Calculated properties

1. NaLiNb2O4 [P-3m1], 1 + 1 superlattice: PET-MAD-S 1.6 (machine-learned potential) cell volume per atom 10.2 Å^3/atom
2. Zn5S3SeTe [Imm2]: LDA cell volume per atom 20.8 Å^3/atom
3. In2Al5As4Sb3 [R3m]: N12 cell volume per atom 26.5 Å^3/atom
4. potassium tantalum arsenide (KTaAs2) [I-42d], -0.8% biaxial strain in the (001) plane: HSE06 cell volume per atom 34.0 Å^3/atom
5. Cs2GeCl4Br2 [I4/mmm]: PET-MAD-S 1.6 (machine-learned potential) cell volume per atom 31.9 Å^3/atom
6. Sn3SiGe4 [Cm]: GFN1-xTB (tight binding) cell volume per atom 26.9 Å^3/atom
7. NaGaGeO4 [I-4]: r2SCAN cell volume per atom 14.3 Å^3/atom
8. Al3InSe4 [Pm-3m], +1.6% uniaxial strain along [110]: TM cell volume per atom 21.0 Å^3/atom
9. In5N2P2As [Imm2]: r2SCAN cell volume per atom 21.5 Å^3/atom
10. TiRuAl4 [Cmmm]: r2SCAN+SOC cell volume per atom 18.3 Å^3/atom
11. ruthenium germanide (RuGe) [Pnma]: r2SCAN+rVV10 cell volume per atom 14.6 Å^3/atom
12. calcium selenide (CaSe3) [Pc]: r2SCAN cell volume per atom 26.2 Å^3/atom
13. scandium tungsten carbide (Sc2WC2) [C2/c]: PBEsol cell volume per atom 13.7 Å^3/atom
14. CaMgPH [R-3m], +2% biaxial strain in the (11-20) plane: HSE06 cell volume per atom 19.1 Å^3/atom
15. Hf3Se [Cmcm]: SevenNet-0 (machine-learned potential) (remark: doubtful: it relaxed to a cell whose proportions differ from the given one's by over 8%) cell volume per atom 20.9 Å^3/atom
16. hafnium zirconium titanium sulfide (HfZrTiS6) [Cm]: rVV10 cell volume per atom 21.9 Å^3/atom